Calculated properties

We ran r2SCAN on Cu4SnSiS6 (Cm) and found that its formation enthalpy is -0.5 eV atom⁻¹.